compound, space group, functional, result
Sr9Ni7O21, R-3c, r2SCAN+U, hole effective mass along the c axis 32 m0
AgScSnS₃, No. 62, r²SCAN, "b-axis hole mass m_h,b 0.83 m0; hole effective mass along the a axis 1.1 m0; hole effective mass along the c axis 1.7 m0"